Calculated properties

With rVV10, we obtain for SnZnS2 (space group P63mc) a directionally averaged hole effective mass (harmonic mean) of 0.585 m₀, a G_H of 16.08 GPa, a VRH-averaged elastic modulus E of 42.58 GPa, a C11 of 75.71 GPa and a C12 of 35.68 GPa.

With DFT-r2SCAN, we obtain for rhombohedral sodium aluminum sulfide NaAlS₂ (space group R-3m) a directionally averaged hole effective mass (harmonic mean) of 0.794 m₀.

Calculations on tetragonal Sr₂TeH₂ (space group I4/mmm) with DFT-r2SCAN yield a directionally averaged hole effective mass (harmonic mean) of 0.645 m₀.

Calculations on orthorhombic cesium lithium hafnium selenide Cs₂Li₂HfSe₄ (space group C222) with DFT-r2SCAN yield a directionally averaged hole effective mass (harmonic mean) of 1.094 m₀.